At the ωB97M-V/SMD//B3LYP-D4 level, the second intermediate species in Si–N bond rupture through attack of HF₂⁻ on Si(NH₂)(OH)₂-NHSiH₃ (a molecular model of silicon nitride) in aqueous medium (3 further explicit waters, etchant at 1 mol/L, associative path; at this point: adduct) shows a Si-N Wiberg bond order (bond to the leaving group) of 0.45, an intrinsic atomic orbital charge on the central Si of 1.87 e, an intrinsic atomic orbital charge on the leaving N of -0.95 e and a Si-F Wiberg bond order (new bond) of 0.55.
According to transition-state theory on r²SCAN+rVV10, the reaction Ge2H6(g) → GeH3* + GeH3* (dissociative adsorption; the two halves go to facing atoms of two dimer rows) at whichever two nearby dimer atoms give the lowest path (bare Ge and bare Ge) on clean Si(001)-2×1, with its top layer of Ge (2.36 nm² cell) (remark: this method missed its lab check on barriers) has a log10 of the rate constant of crossing the barrier in s⁻¹ (from the adsorbed state, 800 °C) of 9.3 and a log10 of the rate constant of crossing the barrier in s⁻¹ (from the adsorbed state, 1000 °C) of 9.8.
At the rev-vdW-DF2 level, the reaction SiCl3I* → SiCl2I* + Cl* on Si-terminated NbSi2(10-12) (remark: not checked against measurements) shows a reaction energy (each species adsorbed separately) of -1.40 eV.
At the ωB97M-V//ωB97X-D3(BJ) level, the gas-phase dissociative electron attachment e⁻ + CoEt(CO)3 → CoEt(CO)2⁻ (rearranged) + CO (remark: not checked against measurements; the double hybrid and the other functionals disagree; spin-contaminated) shows a thermochemical threshold energy at 0 K of 0.03 eV.